r²SCAN run on amorphous InGaZnO4 quenched at 3 K/ps, Ga atom (with a share of the trapped electrons; neighbours O at 1.84, 1.93 and 2.00 Å; nearest metal Zn at 2.55 Å; 1.54 Å from the defect) at an O vacancy (charge 0; the missing O was bonded to 2 Ga and 2 Zn; nearest metals Ga at 1.5 Å, Zn at 1.8 Å, Zn at 1.9 Å, Ga at 2.4 Å and Zn at 3.5 Å) (remark: such values missed their lab check; a learned potential made the glass) finished: ⁷¹Ga quadrupole coupling constant (C_Q) = -18.0 MHz, electric-field-gradient (EFG) asymmetry η = 0.80